otherwise H-covered Si(110), band of the symmetric C-H stretch of CH3 bonded to Si (one mode per cell) at the reacting site after the step SiH3CH3(g) → SiH2CH3* + H* (at two bonded surface atoms (bare Ge and bare Ge)), 1.3 nm² cell by PBEsol (remark: the product may have lower forms) -> mean length of the stretching bonds 1.103 Å
hydroxylated α-cristobalite SiO2(101) (single silanols, 4.9 OH/nm²), band of the Hf-O stretch of OH bonded to Hf and Zn (one mode per cell) at the reacting site after the step Hf-O-H* + ZnEt2 → Hf-O-ZnEt* + C2H6 (earlier: HfCl4 binds at O-H and loses Cl as HCl, then H2O replaces the grafted group's Cl with OH, releasing HCl (three times)), in-plane cell area of 1.6 nm² by PBEsol (remark: another conformer than in r2SCAN+rVV10; the product may have lower forms) -> mean length of the stretching bonds 1.989 Å
hydroxylated monoclinic HfO2(-111), with 2.3 terminal OH and 2.3 bridging OH per nm², band of the Hf-O stretch of OH bonded to Hf (one mode per cell) at the reacting site before the step O-H* + TiCl4 → O-TiCl3* + HCl, 1.3 nm² cell by r2SCAN+rVV10 -> mean length of the stretching bonds 2.037 Å, Cartesian force constant between the bond's two atoms (along the bond) 12.6 eV/Å²
(0001)-oriented β-Si3N4 with 6.0 NH2 and 6.0 NH surface species per nm², band of the symmetric N-H stretch of weakly hydrogen-bonded NH2 bonded to Hf and Si (one mode per cell) at the reacting site before the step N-Hf(NH2)(NEtMe)2* + NH3 → N-Hf(NH2)2(NEtMe)* + HNEtMe (earlier: Hf(NEtMe)4 binds at N-H and loses NEtMe as HNEtMe, then NH3 replaces the grafted group's NEtMe with NH2, releasing HNEtMe), in-plane cell area of 1.5 nm² by rev-vdW-DF2 -> mean length of the stretching bonds 1.027 Å
a-InGaZnO4 terminated by OH at an areal density of 6.9 nm⁻², band of the O-H stretch of OH bonded to Ga (one mode per cell) at the reacting site before the step O-H* + MoO2Cl2 → O-MoO2Cl* + HCl, in-plane cell area of 1.2 nm² by rev-vdW-DF2 (remark: one small patch, and a learned potential made the glass) -> mean length of the stretching bonds 0.973 Å
pristine Ru(0001), band of the symmetric W-F stretch of F bonded to Ru and W (one mode per cell) at the reacting site before the step WF5* → WF4* + F* (earlier: WF6 dissociates at its bond to F), in-plane cell area of 1.0 nm² by r2SCAN+rVV10 -> mean length of the stretching bonds 1.971 Å, Cartesian force constant between the bond's two atoms (along the bond) 12.7 eV/Å²
hydroxylated α-Al2O3(0001) surface with 15.3 bridging OH groups per nm², band of the O-H stretch of hydrogen-bonded OH bonded to two Al (the higher in wavenumber of 2 such; one mode per cell) at the reacting site after the step O-H* + O-HfCl3* → (O)2HfCl2* + HCl (earlier: HfCl4 binds at O-H and loses Cl as HCl), in-plane cell area of 1.4 nm² by rev-vdW-DF2 (remark: the product may have lower forms) -> mean length of the stretching bonds 0.981 Å
pristine Mo(110), band of the C-O stretch of O bonded to C and two Mo (the 3rd highest in wavenumber of 3 such; one mode per cell) at the reacting site after the step Ru(dmbd)(CO)3 → Ru(dmbd)(CO)2* + CO* (dmbd = 2,3-dimethylbutadiene), in-plane cell area of 1.1 nm² by r2SCAN+rVV10 (remark: the product may have lower forms) -> mean length of the stretching bonds 1.338 Å, Cartesian force constant between the bond's two atoms (along the bond) 26.6 eV/Å²